Computed values

Formula  Symmetry  System  Functional  Remark  Result  measured
PbSnBr4  C2/m, no. 12  2D sheet, 1L  rev-vdW-DF2  -  formation energy -1.01 eV per atom  -
SnGe2C3(010) surface  Imm2, no. 44  H-passivated thin film, t = 10.0 Å  MACE-MPA-0 (machine-learned potential)  -  γ (relative to bulk and molecular H2) -0.646 J m⁻²  -
titanium dioxide (TiO2)  Pnma, no. 62  (010) surface, 7.5 Å slab  HSE06  -  VBM depth below vacuum 8.79 eV  TiO2 (anatase, I41/amd): ionisation energy = 7.3 eV (valence band maximum relative to vacuum)
MgZn4S5(100) surface  I-4, no. 82  8.6 Å slab  PBEsol  -  electron affinity (EA) 4.32 eV  -
InGaS2  P-3m1, no. 164  2D sheet, 4 monolayers  PBE+D3  -  VBM depth below vacuum 5.80 eV  -
In2Al3P3As2(11-20) surface  R3m, no. 160  8.1 Å slab  HSEsol  -  calculated VBM–CBM gap 1.93 eV  -
HfWN2O2  C2/m, no. 12  -  PBEsol  -  V/N 13.6 Å³/atom  -
boron antimonide (BSb)  -  Ge(B) center in a sheet, on 1 of 16 sublattice sites  PW91  -  calculated max. energy gap near E_F 0.527 eV; calculated gap between the highest occupied and lowest unoccupied levels 0.032 eV  -
CsTlClI  P4mm, no. 99  -  PET-OMat-S+D3(BJ) (machine-learned potential)  -  G_Hill 3.45 GPa; E_VRH 9.42 GPa; stiffness matrix element C11 21.96 GPa; stiffness matrix element C12 15.53 GPa; stiffness matrix element C13 3.40 GPa; stiffness matrix element C33 20.12 GPa  -
δ′-niobium nitride(10-10) surface  -  7.7 Å slab  optB88-vdW  -  E_vac − E_F 3.75 eV  NbN (phase not stated): work function = 3.92 eV
Sr3CrN3(0001) surface  P6_3/m, no. 176  13.1 Å slab  PBEsol  doubtful: it includes the strain energy of another functional's geometry  E_surf 0.72 J m⁻²  -
HfSnS4  Imma, no. 74  -  HSE06@PBE  -  calculated max. energy gap near E_F 1.113 eV; calculated gap between the highest occupied and lowest unoccupied levels 1.113 eV  -
gallium selenide (GaSe)  -  Ga(Se)^0 center in a sheet, Se-rich case, periodic cell with 32 atoms  MACE-MPA-0 (machine-learned potential)  doubtful  defect formation energy 3.49 eV  -
Li2CdSiGe2  R3m, no. 160  -  optB88-vdW  -  electronic DOS in a window of about ±0.4 eV centered on the Fermi energy 0.219 states/eV per atom  -
iron (Fe)  Fm-3m, no. 225  -  MEAM (force field)  -  incompressibility 172 GPa  Fe (Im-3m): bulk modulus = 160 GPa (approximate value)
B1 scandium antimonide(001) surface  -  8.8 Å slab  PBE  -  electronic DOS in a window of about ±0.2 eV centered on the Fermi energy 0.186 states/eV per atom  -